Simulation summary

According to Boltzmann equation in the hybrid HSE06, lanthanum borogermanate stillwellite in P31 has a share of the lattice thermal conductivity that is tunnelling between modes at 300 K by the Boltzmann equation in HSE06 of 13.45 %, a ratio of the best direction's lattice thermal conductivity to the worst's at 300 K by the Boltzmann equation in HSE06 of 1.89, a lattice thermal conductivity in HSE06 at 300 K in the worst direction of 2.59 W/(m K), a mean width of the phonons, as a share of their frequency, at 300 K by the Boltzmann equation in HSE06 of 1.98 % and a mean lattice thermal conductivity at 300 K by the Boltzmann equation in HSE06 of 3.36 W/(m K).

At the r2SCAN level, the (100) orthorhombic Au3Ag2Mg surface in Cmmm shows a work function of 4.4 eV.

At the r2SCAN level, rhombohedral ZrCa4O6 in R-3c shows a bulk modulus of 96 GPa.

At the r2SCAN+rVV10 level, LiSiS2 in P2/m shows a volume of 18 Å³/atom.

According to r2SCAN+rVV10, from the optical spectrum, trigonal BiHgAs in P3m1 has a plasma energy of the free electrons of 4.72 eV.

At the HSE06 level, YAlO3 in Pnma shows a theoretical least direct gap of 7.46 eV, a theoretical band gap with spin-orbit coupling of 7.42 eV, a density of 5.37 g/cm³ and an energy above competing phases of 7 meV/atom. Experiment gives YAlO3 (Pnma) a density of 5.37 g/cm³ (298 K, Ce-activated).

At the r2SCAN level, the (331) spinel Rh2MgO4 surface in Fd-3m shows a surface energy of 2.0 J/m2.

At the r2SCAN level, BaSnP in P4/nmm (remark: metallic, and in good metals electrons carry most of the heat) shows a Debye mean of the sound speeds of 1.53 km/s, a highest sound speed in any direction of 4.80 km/s, a lowest sound speed in any direction of 0.86 km/s, an acoustic impedance of a polycrystal of 16.3 MRayl and a least lattice thermal conductivity at 300 K by Cahill's model of 0.35 W/(m K).

At the Boltzmann equation in r2SCAN+U level, cubic Ba2ZnWO6 (barium zinc tungstate) in Fm-3m shows a share of the lattice thermal conductivity that is tunnelling between modes at 300 K by the Boltzmann equation in r2SCAN+U of 7.33 %, a ratio of the best direction's lattice thermal conductivity to the worst's at 300 K by the Boltzmann equation in r2SCAN+U of 1.00, a lattice thermal conductivity in its worst direction at 300 K by the Boltzmann equation in r2SCAN+U of 4.46 W/(m K), a mean width of the phonons, as a share of their frequency, at 300 K by the Boltzmann equation in r2SCAN+U of 2.27 % and a mean lattice thermal conductivity at 300 K by the Boltzmann equation in r2SCAN+U of 4.46 W/(m K).

According to r2SCAN, Y4CoGe8 in Pmm2 (remark: the magnetic order is undecided) has a net magnetic moment of 0.0 μB/atom.

At the r2SCAN level, hexagonal CuNi3TbB in P6/mmm shows a bulk modulus of 162 GPa.

At the r2SCAN+rVV10 level, a (100)-oriented surface of galenobismutite (Bi2PbS4) shows an ionization energy of 5.3 eV.

At the r2SCAN+rVV10 level, orthorhombic PdSeS in P212121 shows a formation energy of -0.3 eV/atom.

According to r2SCAN+rVV10, triclinic SiAsS in P-1 has a formation energy of -0.4 eV/atom.

According to HSE06, tetragonal Cd2OTe in I-42d has a theoretical least direct gap of 0.62 eV, a density of 6.42 g/cm³ and an energy above competing phases of 108 meV/atom.

According to r2SCAN, orthorhombic Ga6Co5Mn in Immm has a ratio of the second-greatest to the greatest of the three principal plasma energies of 0.61, a share of sunlight that a flat surface absorbs of 48 %, a transmittance of daylight through a film 200 nm thick of 0.00 %, a plasmonic quality −ε1/ε2 at 555 nm of 0.00, a reflectance at 555 nm of 48 % and a contrast of the reflectance between polarisations at 555 nm of 6 points.